(100)-oriented CuHgBeAlTe4 surface in #7
functional: r2SCAN+rVV10
E_surf: 0.42 J m⁻²

(0001)-oriented ordered Mg0.5Cd0.5S surface in #155
functional: DFT (r2SCAN)
E_surf: 0.37 J m⁻²

NiRh2 in Immm, (110) surface
functional: DFT (r2SCAN)
E_surf: 2.03 J m⁻²

(20-1)-oriented Sc2Rh3Ga9 surface in #15
functional: DFT (r2SCAN)
E_surf: 1.50 J m⁻²

TlAlAs2 in I-42d, (100) surface
functional: DFT (r2SCAN)
E_surf: 0.59 J m⁻²

(152)-oriented CsAgHfTe3 surface in #63
functional: r2SCAN+rVV10
E_surf: 0.44 J m⁻²

(100)-oriented (NH4)3Zn5In2F15 surface in #5
functional: DFT (r2SCAN)
E_surf: 0.44 J m⁻²

(102)-oriented YBiO surface in #129
functional: DFT (r2SCAN)
E_surf: 0.43 J m⁻²